- FeCoGa(100) slab [I4mm], 5.7 Å film: HSE12s (remark: doubtful) spin polarisation in the vicinity of the Fermi level 7.27 %
- W$_{5}$Mo$_{7}$ [C2/m]: MACE-MPA-0 (machine-learned potential) compression modulus 334 GPa
- TiNiGeSi [Pmn2$_{1}$]: SevenNet-0 (machine-learned potential) (remark: without LO-TO splitting) highest Γ-point phonon frequency 329 cm-1
- La$_{3}$Au$_{4}$Sn$_{2}$(010) slab [C2/m], 9.4 Å film: r2SCAN nearest-neighbor distance averaged over all atoms 2.870 Å, slab thickness between the outermost nuclei 7.722 Å, minimum interatomic distance 2.764 Å